r2SCAN gives neutral V_Pd in Pd3Cu in I4/mmm, #139 (Pd-rich conditions) a formation energy of 1.27 eV.
r2SCAN predicts that a neutral O vacancy in Cu2O in Pn-3m (O-rich) has a formation energy of 2.39 eV.
r2SCAN predicts that neutral v_O in InVO4-III (O-rich conditions) has a formation energy of 4.58 eV.
r2SCAN+rVV10 predicts that neutral V_Te in MgZnTeSe in I212121, #24 (Te-rich conditions) has a formation energy of 3.39 eV.
r2SCAN predicts that a neutral N vacancy in Zr2ON2 in Ibca (N-rich) has a formation energy of 3.92 eV.
r2SCAN predicts that neutral v_Cu in KCu2VSe4 in Ama2, #40 (Cu-rich conditions) has a formation energy of 1.11 eV.
r2SCAN predicts that neutral V_Ca in CaPdBi2 in P4/nmm, #129 (Ca-rich conditions) has a formation energy of 2.83 eV.
r2SCAN+U predicts that neutral V_O in MnB2O4 in Pbcn, #60 (O-rich conditions) has a formation energy of 6.02 eV.
r2SCAN+rVV10 predicts that neutral V_Te in Hg3In2Te6 in C2, #5 (Te-rich conditions) has a formation energy of 1.31 eV.
r2SCAN gives neutral V_Ni in Fe3Ni3Pt2 in Pmmm, #47 (Ni-rich conditions) a formation energy of 1.65 eV.
r2SCAN gives neutral V_S in Sc4AuS2 in Cmcm, #63 (S-rich conditions) a formation energy of 4.68 eV.
r2SCAN predicts that neutral V_O in hexagonal perovskite Ba5Ta4O15 (O-rich conditions) has a formation energy of 6.37 eV.
r2SCAN+rVV10 predicts that neutral V_Te in ZnTe (Te-rich conditions) has a formation energy of 3.55 eV.
r2SCAN predicts that neutral V_Ga in La3MnGaS7 in P63, #173 (Ga-rich conditions) has a formation energy of 4.68 eV.
r2SCAN gives a neutral Rh vacancy in ScRhSi2 in Pnma (Rh-rich) a formation energy of 3.37 eV.
r2SCAN predicts that neutral V_Zn in CdZn2S3 in Cc, #9 (Zn-rich conditions) has a formation energy of 4.50 eV.